DFT results

[DD-PBE0 on HSE06 geometries] alpha-aluminium oxide (R-3c), Cu interstitial paired with a N dopant on an O site (Cu_i–N_O), charge -1, spin 1/2, about C1 symmetry, nucleus: O with 4 Al at 1.85 to 2.08 Å, 2.08 Å from the atom with the most spin (remark: this charge is never the stable one): isotropic ¹⁷O HFCC = -178 MHz, anisotropic part b of the ¹⁷O hyperfine interaction (A∥ = a_iso + 2b) = -14.8 MHz, integrated spin magnetization in the atom's Voronoi volume = 0.107 electrons
[DFT-HSE06] monoclinic hafnium dioxide, Y dopant on a Hf site paired with an Y dopant on a Hf site (Y_Hf–Y_Hf), charge -1, spin 1/2, about C1 symmetry, nucleus: O with 3 Hf at 2.05 to 2.16 Å, 2.63 Å from the atom with the most spin (remark: a lower, rearranged state exists): isotropic ¹⁷O HFCC = -17.0 MHz, anisotropic part b of the ¹⁷O hyperfine interaction (A∥ = a_iso + 2b) = -15.6 MHz, oxygen-17 quadrupole coupling constant (QCC) = -1.66 MHz, ηQ = 0.68, integrated spin magnetization in the atom's Voronoi volume = 0.090 electrons, s-projected spin magnetization within the atom's PAW sphere = 0.003 electrons
[r2SCAN on HSE06 geometries] HfZrO4 (HZO) (Pc), Y dopant on a Hf site paired with an Al dopant on a Hf site (Y_Hf–Al_Hf), polar orthorhombic phase, Hf and Zr in alternate (001) planes, charge -1, spin 1/2, about C1 symmetry, nucleus: O with 1 Al at 1.90 Å, 1 Zr at 2.33 Å and 1 Y at 2.56 Å, with the most spin (remark: this charge is never the stable one; in a test radical the isotropic part was over 25% off the all-electron value): isotropic ¹⁷O HFCC = -88.5 MHz, anisotropic part b of the ¹⁷O hyperfine interaction (A∥ = a_iso + 2b) = -102 MHz
[DFT-HSE06] wurtzite zinc(II) oxide, S dopant on an O site paired with a Cu dopant on a Zn site (S_O–Cu_Zn), charge 0, spin 1/2, about Cs symmetry, nucleus: O with 4 Zn at 1.97 to 1.98 Å, 5.4 Å from the atom with the most spin: isotropic ¹⁷O HFCC = -4.04 MHz, anisotropic part b of the ¹⁷O hyperfine interaction (A∥ = a_iso + 2b) = -1.16 MHz, integrated spin magnetization in the atom's Voronoi volume = 0.007 electrons, s-projected spin magnetization within the atom's PAW sphere = 0.001 electrons, p-projected spin magnetization within the atom's PAW sphere = 0.005 electrons
[r2SCAN on HSE06 geometries] m-zirconium oxide, Pt dopant on a Zr site (Pt_Zr), charge -1, spin 1/2, about C1 symmetry, nucleus: O with 3 Zr at 2.08 to 2.19 Å and 1 Pt at 2.29 Å, 2.29 Å from the atom with the most spin (remark: this charge is never the stable one; in a test radical the isotropic part was over 25% off the all-electron value): isotropic ¹⁷O HFCC = -99.1 MHz, anisotropic part b of the ¹⁷O hyperfine interaction (A∥ = a_iso + 2b) = -16.2 MHz
[DFT-HSE06] periclase (magnesia), Ti dopant on a Mg site paired with a Na dopant on a Mg site (Ti_Mg–Na_Mg), charge -1, spin 1, about C2v symmetry, nucleus: O with 6 Mg at 2.10 to 2.11 Å, 4.72 Å from the atom with the most spin, mean of 4 alike: isotropic ¹⁷O HFCC = -0.33 MHz, anisotropic part b of the ¹⁷O hyperfine interaction (A∥ = a_iso + 2b) = -0.12 MHz, oxygen-17 quadrupole coupling constant (QCC) = 0.07 MHz, integrated spin magnetization in the atom's Voronoi volume = 0.001 electrons
[r2SCAN on HSE06 geometries] HfSiO4 (I41/amd), Mn on Hf's site, charge 0, spin 3/2, about C2v symmetry, nucleus: O with 1 Si at 1.64 Å, 1 Mn at 2.10 Å and 1 Hf at 2.27 Å, 2.1 Å from the atom with the most spin, mean of 2 alike (remark: in a test radical the isotropic part was over 25% off the all-electron value): isotropic ¹⁷O HFCC = -6.98 MHz, anisotropic part b of the ¹⁷O hyperfine interaction (A∥ = a_iso + 2b) = 1.86 MHz
[r2SCAN on HSE06 geometries] β-Ga2O3 (C2/m), Li on Ga's site next to interstitial H, charge 0, spin 1/2, on the Ga site with 4 O at a mean 1.84 Å, about C1 symmetry, nucleus: O with 3 Ga at 1.85 to 2.00 Å, 2.5 Å from the atom with the most spin (remark: in a test radical the isotropic part was over 25% off the all-electron value): isotropic ¹⁷O HFCC = -40.5 MHz, anisotropic part b of the ¹⁷O hyperfine interaction (A∥ = a_iso + 2b) = -29.0 MHz
[DD-PBE0 on HSE06 geometries] low quartz (silicon dioxide), S dopant on an O site paired with a Mg dopant on a Si site (S_O–Mg_Si), charge +1, spin 1/2, about C1 symmetry, nucleus: O with 2 Si at 1.61 to 1.64 Å, 3.01 Å from the atom with the most spin (remark: this charge is never the stable one): isotropic ¹⁷O HFCC = -13.7 MHz, anisotropic part b of the ¹⁷O hyperfine interaction (A∥ = a_iso + 2b) = -2.05 MHz, oxygen-17 quadrupole coupling constant (QCC) = -5.95 MHz, integrated spin magnetization in the atom's Voronoi volume = 0.014 electrons
[DD-PBE0 on HSE06 geometries] anatase TiO2 (I41/amd), Al on Ti's site next to interstitial H, charge +1, spin 1/2, about Cs symmetry, nucleus: O with 1 Al at 1.92 Å and 2 Ti at 2.08 to 2.35 Å, with the most spin (remark: a lower, rearranged state exists): isotropic ¹⁷O HFCC = -44.3 MHz, anisotropic part b of the ¹⁷O hyperfine interaction (A∥ = a_iso + 2b) = -125 MHz, oxygen-17 quadrupole coupling constant (QCC) = -13.5 MHz, integrated spin magnetization in the atom's Voronoi volume = 0.842 electrons
[r2SCAN on HSE06 geometries] zircon (ZrSiO4), N dopant on an O site paired with a N dopant on an O site (N_O–N_O), charge -1, spin 1/2, about C1 symmetry, nucleus: O with 1 Si at 1.63 Å and 2 Zr at 2.13 to 2.26 Å, 2.81 Å from the atom with the most spin (remark: this charge is never the stable one; in a test radical the isotropic part was over 25% off the all-electron value): isotropic ¹⁷O HFCC = -4.08 MHz, anisotropic part b of the ¹⁷O hyperfine interaction (A∥ = a_iso + 2b) = -3.12 MHz
[r2SCAN on HSE06 geometries] hexagonal lanthanum(III) oxide, interstitial O paired with a Zr dopant on a La site (O_i–Zr_La), charge +2, spin 1/2, about C1 symmetry, nucleus: O with 4 La at 2.36 to 2.45 Å, 3.78 Å from the atom with the most spin (remark: in a test radical the isotropic part was over 25% off the all-electron value): isotropic ¹⁷O HFCC = -5.16 MHz, anisotropic part b of the ¹⁷O hyperfine interaction (A∥ = a_iso + 2b) = -4.75 MHz